Calculations on a t-HfO$_2$ (110) slab in vacuum (P42/nmc, 8 cation layers) (orientation given for a 3.6 × 3.6 × 5.2 Å bulk cell, uncapped film at its equilibrium in-plane lattice constants, areas referred to the as-cut film) with one-shot HSE06 on r2SCAN+rVV10 orbitals and geometries (remark: not checked against measurements; the k-mesh can miss a band edge) yield an ionisation energy I (mean of top and bottom faces) of 8.48 eV, an electron affinity χ (two-surface average) of 3.04 eV and a calculated VBM–CBM gap (counting any surface states) of 5.5 eV.